Simulation summary

InGaZnO4 quenched into the amorphous state at 3 K ps⁻¹, O atom (bonded to 1 In, 1 Ga and 2 Zn; 2.79 Å from the defect) at interstitial H (charge -1; as H on metal; nearest metals Zn at 1.7 Å, In at 1.8 Å, In at 2.8 Å, Ga at 3.3 Å and Zn at 3.5 Å) / LAK on r²SCAN geometries (remark: such values missed their lab check; a learned potential made the glass; usually not the lowest form at this charge) / C_Q(¹⁷O): -2.86 MHz